Within G0W0@r²SCAN (with r²SCAN's spin-orbit coupling added), orthorhombic Bi₂GeO₅ (Cmc2₁, orthorhombic) is found to have a computed smallest direct gap from G0W0 with spin-orbit coupling of 4.03 eV and a smallest vertical gap minus band gap by single-shot GW including spin-orbit effects of 0.18 eV.

hexagonal BiTa₇O₁₉ (P-6c2, hexagonal) was studied in DFT-HSE06, where its computed Eg equals 4.45 eV.

hexagonal Bi₂Ge₃O₉ (P6₃/m, hexagonal) was studied in an optimally tuned hybrid with spin-orbit coupling, where its computed Eg equals 5.15 eV.

rhombohedral MgHgTeSe (R3m, rhombohedral) was studied in r²SCAN+rVV10, where its shear modulus of elasticity equals 14 GPa and its elastic modulus equals 38 GPa.

Within strained cells' stresses (r²SCAN+rVV10), chalcopyrite BeSnAs₂ is found to have a longitudinal elastic modulus (AMSET input) of 132 GPa.

Within DFT-r2SCAN, monoclinic BaZnB₂O₅ (C2, monoclinic) is found to have a bulk elastic modulus of 61 GPa.

Within r²SCAN+U, monoclinic Li₄Ni₃Ti₅O₁₆ (Cm, monoclinic) is found to have a shear modulus of elasticity of 69 GPa and an elastic modulus of 178 GPa.

Within DFT-r2SCAN, orthorhombic Ti₂AlSi₃ (Amm2, orthorhombic) is found to have a spectral width of the hyperbolic region of 0.00 eV, a chroma C* of 1, a color coordinate L* of 76, an a* (redness/greenness) of 1, a CIE b* of -1 and a lowest principal plasma energy of 2.66 eV.

trigonal Sr₂TeBr₂ (P-3m1, trigonal) was studied in r²SCAN+rVV10, where its bulk elastic modulus equals 29 GPa.

tetragonal Cd₄ZnTe₅ (I-4, tetragonal) (temperature: 300) was studied in DFT-r2SCAN, where its r2SCAN Boltzmann-transport lattice thermal conductivity κl along the best-conducting direction at 300 K equals 4.66 W m-1 K-1, its average lattice thermal conductivity κL at 300 K without isotope scattering (Boltzmann transport equation, r2SCAN) equals 4.56 W m-1 K-1, its proportion of heat-carrying phonon scattering due to four-phonon interactions in an r2SCAN BTE calculation at 300 K equals 20.2 %, its r2SCAN BTE mean free path Λ50 at 50% thermal conductivity accumulation at 300 K equals 178.4 nm, its r2SCAN-BTE κl ∥ a at 300 K equals 4.66 W m-1 K-1 and its b-axis κl at T = 300 K obtained by solving the BTE with the r²SCAN functional equals 4.66 W m-1 K-1.

Within DFT-PBEsol, spinel zinc gallate (Fd-3m, cubic) is found to have a cell volume per atom of 10.4 A^3/atom.

Within AMSET (on r²SCAN's bands), Mg2CdO3 (I4/mmm) (wavelength: 470, thickness: 500, diameter: 20, bias: 1.2, gap: HSE06, bands: semilocal) is found to have a μn (photodiode) of 144.8 cm² V⁻¹ s⁻¹ and a hole drift mobility in the photodiode of 38.4 cm² V⁻¹ s⁻¹.

Lu3CuGeSe7 (P63) was studied in r²SCAN+rVV10, where its r2SCAN Boltzmann-transport lattice thermal conductivity κl along the best-conducting direction at 300 K equals 1.01 W m-1 K-1.

Within DFT-PBEsol, orthorhombic TiNb₃C₄ (Cmmm, orthorhombic) is found to have a density of 7.23 g/cm3, a signed distance to the hull of all other phases (positive above) of 3 meV atom⁻¹ and a DOS at EF of 0.37 per eV per atom.

Within DFT-r2SCAN, the (1 0 2) surface of tetragonal Cu₂GaAlTe₄ (I-4, tetragonal) is found to have a surface energy per unit area of 0.43 J m⁻².

monoclinic AgZn₂GaSe₄ (Cm, monoclinic) was studied in r²SCAN+rVV10, where its shear modulus of elasticity equals 21 GPa and its elastic modulus equals 57 GPa.